crystal, case, functional, remark, desorption energy of the etch product [eV]
InF3(01-12), "reaction InI2* + F* → In vacancy + InFI2(g) at a top In atom (originally bonded to 6 F), 1.17 nm² cell", RPBE//r²SCAN+rVV10, not checked against measurements; a state may be metastable, 1.67